wurtzite indium phosphide; r2SCAN meta-GGA; incompressibility 68 GPa; vs experimental value: InP (cubic, F-43m): bulk modulus = 71 GPa
MgTi2S2Se2 (space group C2/m); SevenNet-0 (machine-learned potential); incompressibility 61 GPa
CoNiCu (space group Imm2); PET-OMat-S (machine-learned potential); incompressibility 180 GPa
CuTe (copper monotelluride) (space group P63/mmc); r2SCAN+D3(BJ); incompressibility 86 GPa
Co6AsP (space group C2); PET-OMat-S (machine-learned potential); incompressibility 184 GPa
ScRe2SiC (space group Cmcm); PET-OMat-S (machine-learned potential); incompressibility 208 GPa
Cs2FeAsI (space group Ima2); PET-OMat-S (machine-learned potential) (remark: doubtful: it relaxed to a cell whose proportions differ from the given one's by over 8%); incompressibility 8 GPa
cubic Laves phase LuAl2; PET-OMat-S (machine-learned potential); incompressibility 82 GPa
ZrCrNbN3 (space group Imm2); MACE-MPA-0 (machine-learned potential); incompressibility 220 GPa
Ta2In3 (space group P4/m); PET-OMat-S (machine-learned potential); incompressibility 104 GPa
Mg7Ti (space group Fm-3m); DFT (PBE); incompressibility 42 GPa
YAu3 (space group Pm-3m); DFT (PBEsol); incompressibility 119 GPa
Ga3As2Bi (space group I-4m2), on the lattice of Ga3As2Sb; DFT (PBE); incompressibility 59 GPa
cubic cesium germanium bromide (space group Pm-3m); MACE-MPA-0 (machine-learned potential); incompressibility 23 GPa
Mg3Cd5Te8 (space group Pm); PET-MAD-S 1.6+D3(BJ) (machine-learned potential); incompressibility 39 GPa
rock-salt aluminum arsenide (space group Fm-3m); DFT (PBEsol); incompressibility 90 GPa; vs experimental value: AlAs (zincblende, F-43m): bulk modulus = 77 GPa
Cd3Zn2S4Se (space group R3m); PET-OMat-S (machine-learned potential); incompressibility 55 GPa
MgCd2Se3 (space group P63mc); AM05; incompressibility 48 GPa
PbGeO4 (space group Pmn21); SevenNet-0+D3(BJ) (machine-learned potential); incompressibility 152 GPa
bismuth-I; PET-OMAD-S (machine-learned potential); incompressibility 34 GPa; vs experimental value: bulk modulus = 31.5 GPa (I)
PtTe2 (platinum ditelluride) (space group Pa-3); DFT (PBEsol); incompressibility 109 GPa
LiBiO3 (lithium bismuthate) (space group R-3); DFT (PBE); incompressibility 57 GPa
B2 RuAl (space group Pm-3m), on the lattice of RuGa; revPBE; incompressibility 158 GPa; vs experimental value: unstrained RuAl (Pm-3m): bulk modulus = 208 GPa
Fe4SbAs (space group P4mm); PET-OMat-S (machine-learned potential); incompressibility 106 GPa